{"compound": "Ba5Sn3O", "space_group": "I4/mcm", "system": "(112) surface", "method": "r²SCAN+rVV10", "specific surface energy [J/m2]": 0.51}
{"compound": "PbY₆Ge₂S₁₄", "space_group": "P3", "method": "r²SCAN", "mass density [g/cc]": 4.41, "formation energy with respect to competing phases [meV/atom]": 74, "cohesive energy per atom [eV per atom]": 5.00}